DFT results

Calculations on Nb3W2V (#123) with HSE06 hybrid DFT yield an atomic volume of 16 Å³ per atom.

Calculations on Ga3Al2N5 (I-4m2) (at 2 GPa) with DFT (PBEsol) yield an atomic volume of 11 Å³ per atom.